## Si2CN4 in Aea2, interstitial Na
DD-RSH-CAM results
remark: a lower state may be missing; the carriers may be the host's own; this method missed its lab check
(+/0) CTL above the VBM: 5.07 eV
(+/0) CTL below the CBM: 2.40 eV

## sphalerite ZnSe, Sb_Zn
HSE06 hybrid DFT results
remark: the host's gap may be too narrow
(2+/+) CTL above the VBM: 0.38 eV
(2+/+) CTL below the CBM: 2.04 eV
(+/0) CTL above the VBM: 1.85 eV
(+/0) CTL below the CBM: 0.57 eV

## monoclinic ZrO2 in P2_1/c, #14, Ta_i
G₀W₀@r²SCAN + r²SCAN relaxation energies results
remark: a lower state may be missing; spin-orbit coupling matters here, and is left out; less sure for a partly filled d or f shell; the host's gap may be too narrow; not converged with the cell's size; not checked against measurements
(3+/2+) CTL above the VBM: 3.38 eV
(2+/+) CTL above the VBM: 4.04 eV

## cristobalite-like GeSe2 in I-42d, interstitial Cl
DD-RSH-CAM results
remark: a lower state may be missing; this method missed its lab check
(+/-) CTL above the VBM: 1.65 eV
(+/-) CTL below the CBM: 1.22 eV

## intralayer interstitial Pd in free-standing monolayer WSe2 (2H phase)
HSE06 hybrid DFT results
remark: the same atoms are lower as another defect; such values missed their lab check
(0/-) CTL above the VBM: 1.54 eV
(0/-) CTL below the CBM: 0.53 eV
position of the 0/-1 defect transition level relative to E_vac: -3.93 eV
(-/2-) CTL above the VBM: 1.76 eV
(-/2-) CTL below the CBM: 0.32 eV
position of the -1/-2 defect transition level relative to E_vac: -3.71 eV

## interstitial oxygen in amorphous indium gallium zinc oxide (In:Ga:Zn = 1:3:6), average over sites
r2SCAN meta-GGA results
remark: a learned potential made the glass; not checked against measurements, and a related check on crystals missed
(0/2-) CTL above the VBM: 0.46 eV

## In3AlAs4 in P-43m, Ta on In's site, an ordered alloy
DD-RSH-CAM results
remark: spin-orbit coupling matters here, and is left out; less sure for a partly filled d or f shell
(2+/+) CTL above the VBM: 0.31 eV
(2+/+) CTL below the CBM: 0.85 eV
(+/0) CTL above the VBM: 0.85 eV
(+/0) CTL below the CBM: 0.31 eV

## baddeleyite-type HfO2, Se_O, O sublattice position coordinated by 3 Hf atoms, mean separation 2.08 Å, total spin magnetization 1 μB (charge state +3), 0 μB (charge state +2)
r2SCAN meta-GGA results
remark: it has rearranged away from the named sites; one charge is never the lowest (negative U); this method missed its lab check
(3+/2+) CTL above the VBM: 0.57 eV
(3+/2+) CTL below the CBM: 4.02 eV

## Y adsorbed on free-standing single-layer h-BN
dielectric-dependent range-separated hybrid r²SCAN results
remark: the electrons may not be bound; such values missed their lab check
(0/-) CTL above the VBM: 6.65 eV
position of the 0/-1 defect transition level relative to E_vac: -1.19 eV

## Ge substitutional at the Se site of freestanding single-layer 2H-MoSe2
r²SCAN+rVV10 results
remark: the carrier is lower when delocalised; such values missed their lab check
(+/0) CTL above the VBM: -0.33 eV
(+/0) CTL below the CBM: 1.90 eV
position of the +1/0 defect transition level relative to E_vac: -5.91 eV

## P_In point defect in suspended monolayer InSe
dielectric-dependent range-separated hybrid r²SCAN results
remark: such values missed their lab check
(0/-) CTL above the VBM: 2.87 eV
(0/-) CTL below the CBM: 0.31 eV
position of the 0/-1 defect transition level relative to E_vac: -4.08 eV

## substitutional Fe–S vacancy complex, with Fe at the W site, in freestanding monolayer 2H-WS2
r²SCAN+rVV10 results
remark: such values missed their lab check
(-/2-) CTL above the VBM: 2.44 eV
(-/2-) CTL below the CBM: -0.46 eV
position of the -1/-2 defect transition level relative to E_vac: -3.51 eV